pre-reactive complex of the abstraction ScCl₃ + GeH₃ → ScCl₂ + GeH₃Cl in the gas phase, S = 1/2 by r²SCAN-D4//ωB97X-D3(BJ) (remark: not checked against measurements) -> ΔH(298 K) relative to separated reactants -50.3 kJ mol⁻¹
monoclinic HfO2 (P21/c), S on O's site next to Sc on Hf's site, charge +3, at a 3-fold site of O, C1 symmetry by HSE06 at r²SCAN's lattice -> average S–O bond length over 2 bonds to the defect S 1.628 Å
GaN (gallium nitride), nearest-neighbor B_{Ga}–Li_{Ga} pair, spin-polarized, total moment 1 μB at charge state -1 and 0 μB at charge state -2 by r²SCAN (remark: such energies were too low in their lab check) -> vertical emission energy for radiative capture of an electron by the defect in charge state -1 0.77 eV, vertical absorption energy for exciting a valence band electron to the defect at charge -1 1.60 eV
intermediate complex in the ligand exchange MoBr₄ + Al(CH₃)₃ → Mo(CH₃)Br₃ + Al(CH₃)₂Br in the gas phase, spin multiplicity 3, containing both old and new bonds by ωB97X-V -> Mo–Al distance for the extra bond between the two reactants 2.69 Å, MBO of the extra Mo–Al bond between the two reactants 0.23, Mo–C distance for the extra bond between the two reactants 2.59 Å, MBO of the extra Mo–C bond between the two reactants 0.38, sum of Hirshfeld charges on the atoms of the first reactant -0.13 e, net spin population (α − β) on the first reactant moiety 1.94